Calculated properties

Within r²SCAN, the potassium barium strontium iodide K2BaSrI6 (space group R3) ((0001) biaxial strain, ε = -0.5%) is found to have a static dielectric constant of 5.7.
Within GGA-PBEsol, ordered Cs2Se0.5Te0.5 (space group P4/mmm) is found to have a static dielectric constant of 6.5.
Within GGA-PBEsol, hexagonal delafossite CuScO2 (under uniaxial strain of -1% in the [1-100] direction) is found to have a static dielectric constant of 13.4.
Within GGA-PBEsol, the barium calcium tin selenide Ba2CaSnSe4 (space group P2/m) is found to have a static dielectric constant of 23.3.
Within GGA-PBEsol, NaRb5SOTe (space group P4mm) (remark: doubtful) is found to have a static dielectric constant of 8.6.
moganite (SiO2) ((100) biaxial strain, ε = +1.5%) was studied in r²SCAN, where its static dielectric constant equals 4.3. In experiments on unstrained SiO2 (amorphous), the static permittivity is 3.9 (298 K).
Al2AgNaS2Te2 (space group C2) was studied in GGA-PBEsol, where its static dielectric constant equals 9.7.
Within GGA-PBEsol, SiGeO4 (space group Pnc2) is found to have a static dielectric constant of 12.9.
the lithium yttrium palladium germanide LiYPdGe (space group F-43m) was studied in GGA-PBEsol (remark: doubtful), where its static dielectric constant equals 26.5.
Within GGA-PBEsol, the cesium sodium osmium oxide CsNaOsO4 (space group I-4) ((100) biaxial strain, ε = -0.5%) (remark: doubtful) is found to have a static dielectric constant of 4.9.
Within GGA-PBEsol, Na6OPo2 (space group P-3m1) (remark: doubtful) is found to have a static dielectric constant of 13.5.
Within r²SCAN, KYO2 (space group P63/mmc) is found to have a static dielectric constant of 12.8.
Within GGA-PBEsol, NbLi3S3Te (space group R3m) ((0001)-plane biaxial strain: +2%, cell clamped out of plane) is found to have a static dielectric constant of 4.5.
Within GGA-PBEsol, PdTeO4 (space group C2/c) (remark: doubtful) is found to have a static dielectric constant of 11.8.
SnSr3Li4SiN6 (space group Cm) was studied in r²SCAN, where its static dielectric constant equals 21.2.
Within r²SCAN, the beryllium mercury zinc sulfide BeHgZn2S4 (space group R3m) (under uniaxial strain of -0.75% in the [1-100] direction) is found to have a static dielectric constant of 11.0.
ZnMgSSe (space group R3m) ((10-10) biaxial strain, ε = +3%) was studied in GGA-PBEsol (remark: doubtful), where its static dielectric constant equals 9.0.
GaRbSbH (space group P3m1) was studied in GGA-PBEsol (remark: doubtful), where its static dielectric constant equals 13.5.
Within GGA-PBEsol, AuYSO (space group Cm) is found to have a static dielectric constant of 11.2.
Within GGA-PBEsol, TeO2 (space group Fdd2) ((001) biaxial strain, ε = +1%) is found to have a static dielectric constant of 19.8. Experimentally, unstrained TeO2 (P41212) has a static permittivity of 23.44 (single crystal).
Within GGA-PBEsol, Zn4As2IBr (space group I-4) (remark: doubtful) is found to have a static dielectric constant of 14.3.
Within r²SCAN, Na4K2Rb2Se3S (space group I4mm) is found to have a static dielectric constant of 8.6.
Within r²SCAN, the lithium oxide Li2O (space group Pnma) ((001) biaxial strain, ε = -1.2%) is found to have a static dielectric constant of 12.0. Experiment gives unstrained Li2O (Fm-3m) a static permittivity of 8.1 (single crystal, 298 K).
ZnGa2Te4 (space group P-42m) was studied in GGA-PBEsol (remark: doubtful), where its static dielectric constant equals 14.1.